compound & symmetry & system & theory & remark & result & measured \\
\hline
Ag2 Li1 Sb1 & Fm-3m & - & r2SCAN meta-GGA & - & spin polarization of the current (negative for minority spin) 0.00 %; ωp,min over all directions 2.94 eV; maximum directional plasma frequency ωp,max 2.94 eV; ρ × λ 51.5 10⁻¹⁶ Ω m²; ρ0λ along the optimal transport axis 51.5 10⁻¹⁶ Ω m²; ρ × λ (worst-case axis) 51.5 10⁻¹⁶ Ω m² & - \\
Cu1 Li1 Si1 & P6_3/mmc & - & phonons alone in r²SCAN, at 300 K & - & electron mean free path λ at 300 K (r2SCAN) 7.5 nm & - \\
Al1 Br1 I1 In1 Te2 & P3m1 & - & r²SCAN+rVV10 with independent particles and HSE06's gap & - & polarization-dependent absorption edge shift 0.90 eV; high-frequency dielectric constant ε∞ in the independent-particle approximation 5.69; maximum theoretical power conversion efficiency (PCE) of a solar absorber layer 500 nm thick 12.2 %; α at λ = 589 nm 0.00 per μm & - \\
RbCu3Se2 & C2/m & - & HSE06 hybrid DFT & - & calculated smallest direct gap 1.05 eV & - \\
Ba3LaAlGeO8 & P21 & - & HSE06 hybrid DFT & - & calculated Eg 5.67 eV & - \\
CrNbO4 & P-1 & - & a learned potential, harmonic, on a structure that the potential relaxed and DFT didn't & - & frequency of the softest zone-centre optic mode with a machine-learning interatomic potential (negative when imaginary) 93 cm-1; ω_max(Γ) (MLIP, no LO-TO splitting) 827 cm-1; lowest cell-doubling zone-boundary phonon frequency (MLIP, imaginary modes shown as negative) 70 cm-1; imaginary soft-mode frequency from an ML potential (most negative value, 0 if none) 0 cm-1; highest phonon wavenumber calculated with a machine-learning force field 857 cm-1; mean phonon frequency ⟨ω⟩ (MLIP) 405 cm-1 & - \\
TmCoC2 & Amm2 & - & r²SCAN, quasi-harmonic to first order & - & direction-averaged linear expansion coefficient αL(300 K) computed with the r2SCAN functional 7.2 ×10⁻⁶ K⁻¹; average linear thermal expansion coefficient from 300 to 1000 K calculated with r2SCAN 8.5 ×10⁻⁶ K⁻¹; average Grüneisen parameter at 300 K (r2SCAN) 1.39; isochoric temperature derivative of pressure at 300 K from r2SCAN 3.75 MPa/K & - \\
Fr2 O9 Si4 & P-1 & temperature: 300 & Boltzmann equation in PET-MAD, on a structure that the potential relaxed and DFT didn't & - & off-diagonal fraction κOD/κL at 300 K (phonon Boltzmann transport, MLFF) 45.54 %; 4ph share of the total scattering rate of heat-carrying phonons at 300 K (phonon BTE with an ML potential) 15.9 %; κ-weighted median phonon MFP (MLIP, BTE, 300 K) 1.2 nm; 300 K lattice thermal conductivity (LTC) along a from the Peierls–Boltzmann equation using a machine-learned potential 0.93 W/mK; κL along b at 300 K (BTE, MLIP) 0.98 W/mK; c-axis κ_lat at 300 K from Boltzmann transport with a machine-learned force field 0.40 W/mK & - \\
Ge1 O4 Sn1 & Cmmm & - & HSE06 hybrid DFT & - & calculated smallest direct gap 2.97 eV; calculated energy gap including spin-orbit interaction 2.97 eV & - \\
WSi2 & Fddd & no spin & r2SCAN meta-GGA & - & ΔEf -0.18 eV/atom & WSi2 (I4/mmm): formation enthalpy -94.1 kJ/mol (298 K) \\
Hg1 Pb1 Zn10 & I4_1/amd & - & r2SCAN meta-GGA & - & density 8.92 g/cm^3; cohesive energy (E_coh) 1.45 eV/atom; density of states at the Fermi level 0.203 per eV per atom & - \\
La4 O12 Ti3 & P31c & - & r²SCANh & - & ΔEf -3.66 eV/atom & - \\
O11 Sr4 Ti4 & Amm2 & - & r2SCAN meta-GGA & - & density 4.97 g/cm^3; formation energy with respect to competing phases 35 meV/atom; cohesive energy (E_coh) 6.33 eV/atom; density of states at the Fermi level 0.22 per eV per atom & - \\
CoFeO2(OH)2 & C2/m & - & r²SCAN+rVV10 & - & density 4.54 g/cm^3; formation energy with respect to competing phases 63 meV/atom; cohesive energy (E_coh) 4.57 eV/atom & - \\
As2 Ba1 Ce1 & Fd-3m & - & r2SCAN meta-GGA & - & calculated smallest direct gap 0.73 eV & - \\
As4 Se1 Si1 Sn1 Zn3 & Imm2 & temperature: 300 & Boltzmann equation in PET-MAD, on a structure that the potential relaxed and DFT didn't & - & off-diagonal fraction κOD/κL at 300 K (phonon Boltzmann transport, MLFF) 0.65 %; 4ph share of the total scattering rate of heat-carrying phonons at 300 K (phonon BTE with an ML potential) 10.4 %; κ-weighted median phonon MFP (MLIP, BTE, 300 K) 129.4 nm; 300 K lattice thermal conductivity (LTC) along a from the Peierls–Boltzmann equation using a machine-learned potential 16.56 W/mK; κL along b at 300 K (BTE, MLIP) 17.05 W/mK; c-axis κ_lat at 300 K from Boltzmann transport with a machine-learned force field 9.16 W/mK & - \\
Ho1 La1 O5 S2 Ti2 & I4mm & (100) surface plane & r2SCAN meta-GGA & - & surface energy per unit area 1.03 J/m2 & - \\
Mg6GeO8 & Fm-3m & (100) surface & r2SCAN meta-GGA & - & surface energy per unit area 1.06 J/m2 & - \\
Ca2 Ni3 O8 & C2/m & - & r²SCAN+U & - & calculated smallest direct gap 1.44 eV & - \\
Hg1 Li1 P1 S4 & I-4 & - & r2SCAN meta-GGA & - & r2SCAN-calculated ε_inf 5.82 & - \\
Mo1 O6 W1 & Pm & - & HSE06 hybrid DFT & - & calculated Eg 2.83 eV & - \\
Ba1 Lu2 O4 & Pnma & - & r2SCAN meta-GGA & - & B0 135 GPa & - \\
Ge1 O5 Rh2 & P-1 & - & HSE06 hybrid DFT & - & calculated smallest direct gap 2.57 eV; calculated energy gap including spin-orbit interaction 2.48 eV; density 6.76 g/cm^3; formation energy with respect to competing phases 33 meV/atom & - \\
C1 Si1 & P-3m1 & carriers: holes & full matrix elements in PBEsol, on HSE06's bands & - & mobility of holes computed using the full matrix elements 110 cm²/Vs & - \\
Be2 C5 Ta4 & P-3m1 & - & r2SCAN meta-GGA & - & ΔEf -0.56 eV/atom & - \\
Bi7 Mo6 O30 Sc1 & R-3 & - & r²SCAN+U & - & B0 46 GPa & - \\
Al6 As4 Ga3 Sb5 & Imm2 & - & r²SCAN+rVV10 & - & density 4.55 g/cm^3; formation energy with respect to competing phases 28 meV/atom; cohesive energy (E_coh) 3.57 eV/atom & - \\
Cs1 In2 Na1 Te4 & P4/mcc & - & r²SCAN+rVV10 & - & shear modulus G 12 GPa; modulus of elasticity 30 GPa & - \\
Al1 F6 Ga1 & R-3 & temperature: 300, grain: 20 & r2SCAN meta-GGA & - & maximum directional lattice thermal conductivity at 300 K from the Boltzmann transport equation with r2SCAN 15.27 W/mK; Tr(κL)/3 of the isotopically pure material at 300 K (BTE, r2SCAN functional) 12.42 W/mK; fractional four-phonon contribution to the inverse lifetime of heat-carrying phonons at 300 K from Boltzmann transport theory at the r2SCAN level 6.9 %; phonon mean-free-path at a normalised accumulated thermal conductivity of 0.5 at 300 K (Peierls–Boltzmann equation, r²SCAN) 24.1 nm; κph,a (300 K, r2SCAN BTE) 10.96 W/mK; component of the lattice thermal conductivity tensor along b at 300 K (DFT-r2SCAN, BTE) 10.96 W/mK & - \\
Bi1 La3 O2 Se1 & R3m & (01-18) surface plane & r²SCAN+rVV10 & may be polar & surface energy per unit area 0.78 J/m2 & - \\
Ba3CaPd3Si20 & Pm-3n & - & r2SCAN meta-GGA & - & B0 88 GPa & - \\
CdIr2Te4 & Fd-3m & temperature: 300, grain: 50 & HSE06 hybrid DFT & - & lattice thermal conductivity along the c axis at 300 K (BTE, HSE06) 12.68 W/mK; proportion of κ_lat remaining with grain-boundary scattering in 50 nm grains at 300 K (HSE06 hybrid functional) 26 % & - \\